Simulation summary

According to DD-PBE0 on HSE06 geometries, a carbon–germanium defect pair (Cᵢ–Ge_Si) in diamond cubic silicon (charge +1, spin 1/2, about Cs symmetry, nucleus: Si with 1 C at 1.85 Å, 2 Si at 2.34 Å and 1 Ge at 2.50 Å, 1.85 Å from the atom with the most spin) (remark: sensitive to the k-mesh) has a Voronoi spin population of the atom of 0.018 electrons.

At the PBEsol on HSE06 geometries level, germanium on the nitrogen site (Ge_N) in wurtzite aluminum nitride (charge +2, spin 3/2, about C3v symmetry, nucleus: Al with 4 N at 1.85 to 1.94 Å and 1 Al at 2.61 Å, 4.63 Å from the atom with the most spin, mean of 3 alike) shows a Voronoi spin population of the atom of 0.011 electrons.